Calculated properties

formula, case, functional, remark, "initial-state N 1s binding-energy shift caused by the defect (one atom 3.2 Å from the defect's centre, the 4th highest in value of 4 sorts there) [eV]", "initial-state N 1s binding-energy shift caused by the defect, mean over 2 atoms 3.2 Å from the defect's centre, the 3rd highest in value of 4 sorts there [eV]", mean defect-induced initial-state ΔEB(N 1s) over 2 atoms 3.2 Å from the defect's centre (2nd highest of 4 groups there) [eV], initial-state contribution to the defect-induced N 1s binding-energy shift ΔEB of an individual atom 3.2 Å from the defect center (algebraically largest of 4 distinct shifts at that distance) [eV], "defect-induced N 1s core-level binding energy shift (initial-state approximation, single atom at 3.3 Å from the defect centre, lower-valued of 2 groups there) [eV]", "defect-induced chemical shift of the nitrogen 1s binding energy (initial state, one atom, higher-valued of 2 environments at 3.3 Å from the defect centre) [eV]"
Si3N4 on the polar faces of Al0.25Ga0.75N, "N vacancy (charge +3; 5.8 Å into the Al0.25Ga0.75N from the interface at the N face (000-1) of Al0.25Ga0.75N; nearest its centre are Al at 2.4 Å, Ga at 2.4 Å and Ga at 2.4 Å) in a stack", PBEsol on HSE06 geometries, atoms' shifts narrowly missed their lab check; one small model of the interface, 1.01, 1.25, 1.32, 1.40, 1.39, 1.46